## InGaZnO4 (P2/m, No. 10), F-F pair (F_i–F_O), Ga and Zn ordered in rows, charge +1, spin 1/2, on the O site with 2 Ga and 2 Zn at a mean 1.99 Å, about C1 symmetry, nucleus: F with 1 Ga at 1.83 Å, part of the defect, 4.05 Å from the atom with the most spin
HSE06 hybrid DFT results
remark: in a test radical the isotropic part was over 25% off the all-electron value
¹⁹F hyperfine A-tensor eigenvalue with the smallest absolute value: 0.64 MHz
intermediate-magnitude principal value of the ¹⁹F hyperfine tensor: -2.06 MHz
largest-magnitude ¹⁹F HFC tensor principal component: -3.87 MHz
core-polarization contribution to the isotropic ¹⁹F hyperfine constant: -0.87 MHz

## alpha-quartz SiO2 (P3221), F on O's site next to Mg on Si's site, charge 0, spin 1/2, about C1 symmetry, nucleus: F with 1 Si at 1.63 Å and 1 Mg at 1.95 Å, part of the defect, 2.98 Å from the atom with the most spin
HSE06 hybrid DFT results
remark: HSE06, which gave the structure, may spread the hole too far; in a test radical the isotropic part was over 25% off the all-electron value
¹⁹F hyperfine A-tensor eigenvalue with the smallest absolute value: 1.75 MHz
intermediate-magnitude principal value of the ¹⁹F hyperfine tensor: -4.92 MHz
largest-magnitude ¹⁹F HFC tensor principal component: -5.17 MHz
core-polarization contribution to the isotropic ¹⁹F hyperfine constant: 0.08 MHz

## 4H-SiC, F-F pair (F_i–F_C), 4H polytype, charge +1, spin 1/2, on the quasi-cubic site of C, about C1 symmetry, nucleus: F with 2 Si at 1.76 to 1.80 Å, part of the defect, 2.95 Å from the atom with the most spin
HSE06 hybrid DFT results
remark: probably depends on the cell's size; in a test radical the isotropic part was over 25% off the all-electron value
¹⁹F hyperfine A-tensor eigenvalue with the smallest absolute value: 878 MHz
intermediate-magnitude principal value of the ¹⁹F hyperfine tensor: 897 MHz
largest-magnitude ¹⁹F HFC tensor principal component: 909 MHz
core-polarization contribution to the isotropic ¹⁹F hyperfine constant: 22.6 MHz

## cubic Y2O3 (Ia-3), F on O's site, charge 0, spin 1/2, about C1 symmetry, nucleus: F with 4 Y at 2.33 to 2.60 Å, part of the defect, 2.6 Å from the atom with the most spin
HSE06 hybrid DFT results
remark: this charge is never the stable one; in a test radical the isotropic part was over 25% off the all-electron value
¹⁹F hyperfine A-tensor eigenvalue with the smallest absolute value: 70.6 MHz
intermediate-magnitude principal value of the ¹⁹F hyperfine tensor: 70.9 MHz
largest-magnitude ¹⁹F HFC tensor principal component: 86.1 MHz
core-polarization contribution to the isotropic ¹⁹F hyperfine constant: -1.53 MHz